DFT results

formula, space group, method, result
Ti2Fe2RuIrGa2, P-4m2, r2SCAN, Ti–Fe nearest-neighbor distance 2.56 Å; Ti–Ru nearest-neighbor distance 2.56 Å; Fe–Ga nearest-neighbor distance 2.57 Å; Ir–Ga nearest-neighbor distance 2.60 Å
Hf2TiNiPd3As4, Pm, r2SCAN, Ni–As nearest-neighbor distance 2.39 Å; Pd–As nearest-neighbor distance 2.48 Å; Ti–As nearest-neighbor distance 2.49 Å; Hf–As nearest-neighbor distance 2.71 Å
orthorhombic Sr3In5, "Cmcm, orthorhombic", r2SCAN, distance between nearest indium atoms 2.96 Å; Sr–In nearest-neighbor distance 3.47 Å
trigonal NaYCoCl6, "P-31c, trigonal", r2SCAN+U+rVV10, Co–Cl nearest-neighbor distance 2.46 Å; Y–Cl nearest-neighbor distance 2.63 Å; Na–Cl nearest-neighbor distance 2.79 Å
tetragonal Ti2Bi, "I4/mmm, tetragonal", r2SCAN, distance between nearest titanium atoms 2.93 Å; Ti–Bi nearest-neighbor distance 2.96 Å
orthorhombic CdPdPt2O6, "Cmmm, orthorhombic", r2SCAN, Pd–O nearest-neighbor distance 2.00 Å; Pt–O nearest-neighbor distance 2.01 Å; Cd–O nearest-neighbor distance 2.30 Å
tetragonal Mg2ZrIn5, "I4/mmm, tetragonal", r2SCAN, distance between nearest indium atoms 3.13 Å; Mg–In nearest-neighbor distance 3.13 Å; Zr–In nearest-neighbor distance 3.13 Å
monoclinic YCm5N6, "C2/m, monoclinic", r2SCAN, Y–N nearest-neighbor distance 2.48 Å; shortest Cm–N bond length 2.50 Å
monoclinic Ag6Zn3Al, "P21/m, monoclinic", r2SCAN, Ag–Al nearest-neighbor distance 2.69 Å; Ag–Zn nearest-neighbor distance 2.71 Å; distance between nearest silver atoms 2.80 Å
ScZnIn, P63/mmc, r2SCAN, Zn–In nearest-neighbor distance 2.64 Å; Sc–Zn nearest-neighbor distance 3.04 Å; Sc–In nearest-neighbor distance 3.07 Å
La2MgGaN, P4/mmm, r2SCAN, Mg–N nearest-neighbor distance 2.16 Å; La–N nearest-neighbor distance 2.57 Å; La–Ga nearest-neighbor distance 3.36 Å
orthorhombic MnPd5Pt2, "Pbam, orthorhombic", r2SCAN, Mn–Pd nearest-neighbor distance 2.72 Å; Pd–Pt nearest-neighbor distance 2.74 Å
C7H7NO2S, P21/c, r2SCAN+rVV10, C–H nearest-neighbor distance 1.08 Å; O–N nearest-neighbor distance 1.24 Å; distance between nearest carbon atoms 1.36 Å; C–S nearest-neighbor distance 1.70 Å
orthorhombic K2SrCdBi2, "Pmc21, orthorhombic", r2SCAN+rVV10, Cd–Bi nearest-neighbor distance 3.01 Å; Sr–Bi nearest-neighbor distance 3.40 Å; K–Bi nearest-neighbor distance 3.42 Å
rhombohedral Na3Ce3ThS8, "R-3m, rhombohedral", r2SCAN+rVV10, Th–S nearest-neighbor distance 2.78 Å; Ce–S nearest-neighbor distance 2.86 Å; Na–S nearest-neighbor distance 2.95 Å
orthorhombic YGa2, "Imma, orthorhombic", r2SCAN, distance between nearest gallium atoms 2.55 Å; Y–Ga nearest-neighbor distance 3.10 Å